| Compound | Theory | Remark | Result |
|---|---|---|---|
| tetragonal MoO2(100) grown on Na2S(110) | r²SCAN+rVV10 | this method failed a lab check: work of separation | W_sep 0.69 J m-2 |
| Li(110) coating on B-terminated NbB2(0001) | r²SCAN+rVV10 | - | W_sep 3.83 J m-2; interfacial work of adhesion (bounded above by 2γ of the metal) 1.10 J m-2; contact angle θ 0 °; equilibrium interfacial distance d0 1.50 Å |
| Pm-3m ZrRu(100) on P42/nmc HfO2(001) | r²SCAN+rVV10 | this method failed a lab check: work of separation | W_sep 2.42 J m-2 |
| Li2Te(111) grown on In6S7(001) | r²SCAN+rVV10 | - | W_sep 0.31 J m-2; d_min (film–substrate) 2.42 Å; interface dipole potential step ΔV -0.61 eV |
| CuPd(110) coating on Mo-terminated Mo2B(001) | r²SCAN+rVV10 | - | W_sep 4.49 J m-2; interfacial work of adhesion (bounded above by 2γ of the metal) 3.90 J m-2; contact angle θ 0 °; equilibrium interfacial distance d0 2.23 Å |
| Ba2NF(0001) grown on trigonal La2O3(0001) | r²SCAN+rVV10 | - | W_sep 0.92 J m-2; d_min (film–substrate) 2.36 Å; interface dipole potential step ΔV 0.07 eV |
| SnSe2(0001) grown on orthorhombic perovskite BaTiO3(100) | r²SCAN+rVV10 | - | W_sep 0.44 J m-2; d_min (film–substrate) 3.36 Å |
| BaHfN2(001) grown on GaGeTe(0001) | r²SCAN+rVV10 | - | W_sep 0.38 J m-2; d_min (film–substrate) 3.62 Å; interface dipole potential step ΔV -1.82 eV |